First-principles data

compound, symmetry, system, method, remark, result
Ag₂As₃BiNi₂O₁₂, #142, temperature: 300, Boltzmann equation in r²SCAN+U, -, mode-averaged phonon linewidth normalized by frequency at 300 K in r2SCAN with a Hubbard U correction 3.2 %; relative coherence contribution to the lattice thermal conductivity at 300 K (r2SCAN+U) 37 %
(010) CoNaO₄Pt surface, #59, spin-unpolarized, DFT-r2SCAN, -, surface energy per unit area 0.57 J m-2
B₃OSc₂, #166, -, DFT-r2SCAN, -, formation energy per atom -1.53 eV per atom
CoFe₃Pa₂, #166, -, "r²SCAN, for the best-conducting or the mean polarisation", above a zero of ε1 at 0.31 eV that is too damped to count, lowest plasmon resonance energy (max-conductivity or avg. polarization) 15.66 eV
LiGa6Si, Imm2, -, phonons at Γ and the response to a field (r²SCAN+rVV10), -, total (electronic + ionic) dielectric constant passed to AMSET 21.6; effective polar-mode energy Epo 18 meV
Ca₃Si₇SrZn, #187, -, DFT-r2SCAN, -, volume per atom 21.1 Å^3/atom
Al₄Ho₅, #193, -, DFT-PBEsol, -, PBEsol Eg of the non-f bands at the Hubbard-I valence 0.0 eV
Cs₆Cu₂PoSi₂Te₇, #4, -, DFT-HSE06, -, calculated minimum direct band gap 2.14 eV; crystallographic density Dx 4.61 g/cm^3; energy above the convex hull of competing phases 29 meV per atom